Simulation summary

We ran DFT (r2SCAN) on the Σ41 (540)[001] symmetric tilt grain boundary in CsCl-type RuAl (remark: not checked against measurements; a lower structure may exist; may depend on the cell's size) and found that its work of separation (W_sep) is 3.70 J/m².
When the Σ57(558)[1-10] STGB in bcc Nb is calculated with DFT-PBEsol (remark: not checked against measurements; may depend on the cell's size), the work of separation (W_sep) is 4.46 J/m².
When the bcc W(110) / 12.3 B atoms per nm² / bcc W(110) junction (listed from the bottom up, close-packed rows parallel) is calculated with DFT-PBEsol (remark: the same calculation in r2SCAN missed its lab check; an idealized interface; the parted faces rebuild), the minimum work of separation is 5.87 J/m².
We ran DFT (r2SCAN) on the Σ67 (337)[1-10] symmetric tilt grain boundary in diamond-cubic C (remark: not checked against measurements; a lower structure may exist) and found that its work of separation (W_sep) is 6.59 J/m².
When a (31-43) twin boundary in hcp osmium is calculated with RPBE (remark: not checked against measurements), the work of separation (W_sep) is 4.67 J/m².
When the Σ15 (5-12)[11-2] symmetric tilt grain boundary in fluorite NiSi2 is calculated with DFT-PBEsol (remark: not checked against measurements), the work of separation (W_sep) is 2.30 J/m².
When the Σ13 (320)[001] symmetric tilt grain boundary in diamond-cubic Si is calculated with DFT (r2SCAN) (remark: not checked against measurements), the work of separation (W_sep) is 2.67 J/m².
We ran DFT-PBEsol on the Σ7 (111) twist grain boundary in fcc Ag (remark: not checked against measurements) and found that its work of separation (W_sep) is 1.78 J/m².
When the Σ77 (8-23)[11-2] symmetric tilt grain boundary in CsCl-type NiAl is calculated with RPBE (remark: not checked against measurements), the work of separation (W_sep) is 3.01 J/m².
When the L12 Al3Sc(111) / 3.5 N atoms per nm² / L12 Al3Sc(111) junction (listed from the bottom up, close-packed rows parallel, the two leads twinned) is calculated with RPBE (remark: the same calculation in r2SCAN missed its lab check; an idealized interface), the minimum work of separation is 1.95 J/m².
We ran DFT (r2SCAN) on the Cu/B/Cu sandwich with fcc (111) leads and an B coverage of 7.5 atoms/nm² (from bottom to top, no twist between close-packed directions, aligned leads) (remark: this method missed its lab check; an idealized interface; the parted faces rebuild) and found that its minimum work of separation is 2.71 J/m².
We ran DFT-PBEsol on the β-Ga2O3 (-112)-TB (remark: not checked against measurements) and found that its work of separation (W_sep) is 1.42 J/m².
We ran RPBE on the (0001) TB in WC-type MoP (remark: not checked against measurements) and found that its work of separation (W_sep) is 4.94 J/m².
When the MnP-type NiSi(010) / 3.5 N atoms per nm² / MnP-type NiSi(010) junction (listed from the bottom up, close-packed rows parallel) is calculated with DFT-PBEsol (remark: the same calculation in r2SCAN missed its lab check; an idealized interface; the parted faces rebuild), the minimum work of separation is 2.97 J/m².
We ran RPBE on the Rh/O/Rh sandwich with fcc (001) leads and an O coverage of 15.6 atoms/nm² (lower layer first, close-packed rows parallel) (remark: the same calculation in r2SCAN missed its lab check; an idealized interface) and found that its minimum work of separation is 0.65 J/m².
When the (541) symmetric tilt boundary in a Σ21 [-111] bicrystal of fcc Ir is calculated with DFT-PBEsol (remark: not checked against measurements; the work of separation may be too high; may not be converged), the work of separation (W_sep) is 4.72 J/m².